DFT results

amorphous SiO2 surface with an OH density of 4.1 nm⁻², reaction O-H* + MoCp2H2 → O-MoH(C5H5)2* + H2 (MoCp2H2 = bis(cyclopentadienyl)dihydridomolybdenum) at a full inhibitor layer of (dimethylamino)trimethylsilane (bound by SiMe3(NMe2) + H* → SiC3H9* + C2H7N; 2.8 per nm²), less one molecule per cell,, A = 1.45 nm², P = 10 Pa / transition-state theory on r2SCAN+rVV10 (remark: not checked against measurements; a spectator ligand has slipped on or left its metal; one patch of a glass that a learned potential made; the slab has a lower form; with estimated vibrations) / log10 of the site-normalised net rate (s⁻¹) at 150 °C, parallel reactions not considered -21.8 / log10 of the site-normalised net rate (s⁻¹) at 250 °C, parallel reactions not considered -17.7 / log10 of the site-normalised net rate (s⁻¹) at 350 °C, parallel reactions not considered -14.9
Ru(0001) (clean surface), reaction [CH3S]* + HfCp(NMe2)3 → NMe2* + [CH3S]Hf(C5H5)(NMe2)2 (HfCp(NMe2)3 = (cyclopentadienyl)tris(dimethylamido)hafnium) at a full inhibitor layer of methanethiol (bound by MeSH → CH3S* + ½ H2; 6.3 per nm²), less one molecule per cell,, A = 1.57 nm², P = 10 Pa / transition-state theory on rev-vdW-DF2//r2SCAN+rVV10 (remark: not checked against measurements; an unconfirmed saddle; the separated products may be too high; with estimated vibrations) / log10 of the site-normalised net rate (s⁻¹) at 150 °C, parallel reactions not considered -27.0 / log10 of the site-normalised net rate (s⁻¹) at 250 °C, parallel reactions not considered -23.1 / log10 of the site-normalised net rate (s⁻¹) at 350 °C, parallel reactions not considered -20.5
amorphous Si3N4 with 4.3×10¹⁴ cm⁻² NH2 and 4.3×10¹⁴ cm⁻² NH, reaction N-H* + SiMe2(NMe2)2 → N-SiMe2(NMe2)* + HNMe2 (SiMe2(NMe2)2 = bis(dimethylamino)dimethylsilane), A = 1.16 nm², P = 10 Pa / transition-state theory on rev-vdW-DF2//r2SCAN+rVV10 (remark: this method missed its lab check on sticking probabilities; its edge-sharing tetrahedra may be unusually reactive; one patch of a glass that a learned potential made; the slab has a lower form) / log10 of the site-normalised net rate (s⁻¹) at 150 °C, parallel reactions not considered -12.4 / log10 of the site-normalised net rate (s⁻¹) at 250 °C, parallel reactions not considered -10.6 / log10 of the site-normalised net rate (s⁻¹) at 350 °C, parallel reactions not considered -9.3 / log10 of the site-normalised net rate (s⁻¹) at 450 °C, parallel reactions not considered -8.4
W(110) (clean surface), reaction [S]* + MoF6 → F* + [S]MoF5* at a full inhibitor layer of butanethiol (bound by BuSH → C4H9* + S* + ½ H2; 2.7 per nm²), A = 1.48 nm², P = 10 Pa / transition-state theory on rev-vdW-DF2//r2SCAN+rVV10 (remark: not checked against measurements; from a constrained structure, not a true saddle; the product can fall back, so it assumes a further step that takes 1 s; with estimated vibrations) / log10 of the site-normalised net rate (s⁻¹) at 250 °C, parallel reactions not considered -4.2 / log10 of the site-normalised net rate (s⁻¹) at 400 °C, parallel reactions not considered -4.4 / log10 of the site-normalised net rate (s⁻¹) at 550 °C, parallel reactions not considered -5.9
Cu(110) (clean surface), reaction aniline → NHPh* + H* (by N-H scission), A = 1.08 nm², P = 10 Pa / transition-state theory on optB88-vdW//r2SCAN+rVV10 (remark: r2SCAN+rVV10 missed its lab check on sticking probabilities; assumes that the H is carried off) / log10 of the site-normalised net rate (s⁻¹) at 150 °C, parallel reactions not considered -0.1 / log10 of the site-normalised net rate (s⁻¹) at 250 °C, parallel reactions not considered 0.1 / log10 of the site-normalised net rate (s⁻¹) at 350 °C, parallel reactions not considered 0.0 / log10 of the site-normalised net rate (s⁻¹) at 450 °C, parallel reactions not considered 0.0
Mo(110) (clean surface), reaction Hf(NMe2)4 → C8H23HfN4* + H* (by C-H scission; Hf(NMe2)4 = tetrakis(dimethylamido)hafnium) at a full inhibitor layer of trimethoxy(propyl)silane (bound by Si(nPr)(OMe)3 → SiC5H13O2* + CH2O* + ½ H2; 2.0 per nm²), A = 1.54 nm², P = 10 Pa / transition-state theory on r2SCAN+rVV10 (remark: not checked against measurements; assumes that the H is carried off; the inhibitors move aside, over an unknown barrier; with estimated vibrations) / log10 of the site-normalised net rate (s⁻¹) at 150 °C, parallel reactions not considered -8.3 / log10 of the site-normalised net rate (s⁻¹) at 250 °C, parallel reactions not considered -7.9 / log10 of the site-normalised net rate (s⁻¹) at 350 °C, parallel reactions not considered -7.6
Co(0001) (clean surface), reaction MoO2Cl2 → MoO2Cl* + Cl* at a full inhibitor layer of aniline (bound by aniline → C6H6N* + ½ H2; 2.0 per nm²), A = 1.47 nm², P = 10 Pa / transition-state theory on optB88-vdW//r2SCAN+rVV10 (remark: not checked against measurements; a higher saddle may lie on the way; from a constrained structure, not a true saddle; the inhibitors move aside, over an unknown barrier; the product can fall back, so it assumes a further step that takes 1 s; with estimated vibrations) / log10 of the site-normalised net rate (s⁻¹) at 250 °C, parallel reactions not considered 4.2 / log10 of the site-normalised net rate (s⁻¹) at 400 °C, parallel reactions not considered 4.2 / log10 of the site-normalised net rate (s⁻¹) at 550 °C, parallel reactions not considered 3.3
clean (100)-oriented TiN surface, reaction RuCp2 → C10H9Ru* + H* (by C-H scission, with the H going to the surface's N; RuCp2 = bis(cyclopentadienyl)ruthenium) at a full inhibitor layer of ethanol (bound by EtOH → C2H5O* + ½ H2; 6.7 per nm²), less one molecule per cell,, A = 1.78 nm², P = 10 Pa / transition-state theory on optB88-vdW//r2SCAN+rVV10 (remark: not checked against measurements; a lower path may exist; its electronic state is in doubt; the product can fall back, so it assumes a further step that takes 1 s; with estimated vibrations) / log10 of the site-normalised net rate (s⁻¹) at 150 °C, parallel reactions not considered -30.5 / log10 of the site-normalised net rate (s⁻¹) at 250 °C, parallel reactions not considered -27.0 / log10 of the site-normalised net rate (s⁻¹) at 350 °C, parallel reactions not considered -24.6
amorphous HfO2 surface with an OH density of 6.7 nm⁻², reaction Hf(MeCp)2Me(OMe) → Hf(MeCp)2(OMe)* + Me* (Hf(MeCp)2Me(OMe) = methoxo(methyl)bis(methylcyclopentadienyl)hafnium), A = 1.19 nm², P = 10 Pa / transition-state theory on r2SCAN+rVV10 (remark: this method missed its lab check on sticking probabilities; a lower path may exist; one patch of a glass that a learned potential made; other bonds change too; the product can fall back, so it assumes a further step that takes 1 s; with estimated vibrations) / log10 of the site-normalised net rate (s⁻¹) at 150 °C, parallel reactions not considered -8.4 / log10 of the site-normalised net rate (s⁻¹) at 250 °C, parallel reactions not considered -8.2 / log10 of the site-normalised net rate (s⁻¹) at 350 °C, parallel reactions not considered -9.6 / log10 of the site-normalised net rate (s⁻¹) at 450 °C, parallel reactions not considered -10.6
amorphous Al2O3 surface with an OH density of 7.2 nm⁻², reaction [C5H7O2]* + Mo(CO)6 → [C5H7O2]Mo(CO)5* + CO at a full inhibitor layer of acetylacetone (enol) (bound by Hacac + OH* → C5H7O2* + H2O; 3.6 per nm²), less one molecule per cell,, A = 1.11 nm², P = 10 Pa / transition-state theory on rev-vdW-DF2//r2SCAN+rVV10 (remark: not checked against measurements; one patch of a glass that a learned potential made; the slab has a lower form; with estimated vibrations) / log10 of the site-normalised net rate (s⁻¹) at 150 °C, parallel reactions not considered -10.3 / log10 of the site-normalised net rate (s⁻¹) at 250 °C, parallel reactions not considered -8.2 / log10 of the site-normalised net rate (s⁻¹) at 350 °C, parallel reactions not considered -6.8
amorphous TiO2 surface with an OH density of 4.1 nm⁻², reaction [C4H9S]* + MoCl5 → Cl* + [C4H9S]MoCl4 at a full inhibitor layer of butanethiol (bound by BuSH + OH* → C4H9S* + H2O; 2.7 per nm²), less one molecule per cell,, A = 1.46 nm², P = 10 Pa / transition-state theory on optB88-vdW//r2SCAN+rVV10 (remark: not checked against measurements; from a constrained structure, not a true saddle; in the adsorbed product the ligand only bridges to the surface; one patch of a glass that a learned potential made; the products lie above the transition state; the separated products may be too high; with estimated vibrations) / log10 of the site-normalised net rate (s⁻¹) at 250 °C, parallel reactions not considered 4.1 / log10 of the site-normalised net rate (s⁻¹) at 400 °C, parallel reactions not considered 4.1 / log10 of the site-normalised net rate (s⁻¹) at 550 °C, parallel reactions not considered 4.0